With PBE+rVV10L, we obtain for a (11-20)-oriented film of YB2 (about 12 Å thick, with scandium in place of the outermost yttrium) a density of states within about 0.2 eV of the Fermi level of 0.359 states/eV per atom.
Calculations on VTaC2 (R-3m) with PBE yield a density of states within about 0.2 eV of the Fermi level of 0.416 states/eV per atom and a mean Fermi velocity of 4.843 10⁵ m/s.
With PBE, we obtain for Ru2ZnSi(110) (#123) (8.2 Å thick film) a density of states within about 0.2 eV of the Fermi level of 1.036 states/eV per atom.
With PBEsol, we obtain for Mn3Sn (#194) (remark: doubtful) a density of states within about 0.2 eV of the Fermi level of 0.958 states/eV per atom and a spin polarisation near the Fermi level of 18.64 %.
With PBEsol, we obtain for SnHfGe2(11-20) (#160) (17.4 Å thick film) (remark: doubtful: the cells may differ in a second way, such as a distortion that only some of them made, so their differences needn't come from the stated change) a density of states within about 0.2 eV of the Fermi level of 0.448 states/eV per atom.
With r2SCAN, we obtain for the (110) surface of RuCoAl2 (P4/mmm) (4.1 Å film) a density of states within about 0.2 eV of the Fermi level of 0.554 states/eV per atom, a spin polarisation near the Fermi level of 13.85 % and a largest spin moment on one atom of 1.485 μB.
Calculations on the (001) surface of BaPtSi (P213) (6.6 Å film) with PBEsol yield a density of states within about 0.2 eV of the Fermi level of 0.456 states/eV per atom.
With PBEsol, we obtain for FeB-type HfSi(010) (#62) (5.6 Å thick film) a density of states within about 0.2 eV of the Fermi level of 0.391 states/eV per atom.